Computed values

Formula & Space group & Functional & Remark & Formation energy per atom [eV/atom] & observed \\
\hline
ZrSnS2Se2 & Cm & DFT-r2SCAN & - & -1.01 & - \\
Sn3Bi & I-42d & DFT-r2SCAN & - & 0.13 & - \\
AuCu4In3 & P3m1 & PET-OMat-S (machine-learned potential) & - & 0.16 & - \\
Pd12AuPb3 & P4/mmm & r2SCAN+rVV10 & doubtful: it includes the strain energy of another functional's geometry & -0.24 & - \\
Hf3Cu2AgS8 & R-3m & DFT-HSE06 & - & -1.16 & - \\
Mg2Cu2PAs & P-6m2 & DFT-HSE06 & doubtful: it includes the strain energy of another functional's geometry & -0.42 & - \\
LaLu5Ru4Ni2 & I4/mmm & PET-OMat-S (machine-learned potential) & - & -0.40 & - \\
PbMn2Cl6 & P-31m & DFT-PBEsol & - & -1.09 & - \\
Ta4NbW5 & P4/mmm & WC & doubtful: it includes the strain energy of another functional's geometry & -0.09 & - \\
Ge2Pb7C3 & Cm & r2SCAN+rVV10 & doubtful: it includes the strain energy of another functional's geometry & 0.74 & - \\
CoAlNO & Pmc21 & DFT-HSE06 & not the ground state & -1.61 & - \\
MoRh2Ga & I4/mmm & DFT-PBEsol & - & -0.33 & - \\
Na4Cu2I5Cl & C2/m & DFT-PBEsol & - & -0.99 & - \\
In2ScPd3 & P4/mmm & DFT-r2SCAN & - & -0.72 & - \\
tetragonal Mo2B & I4/mcm & PET-OMAD-S (machine-learned potential) & - & -0.35 & formation enthalpy -0.369 eV/atom (tetragonal) \\
RaMgSbH & P3m1 & DFT-PBEsol & - & -0.70 & - \\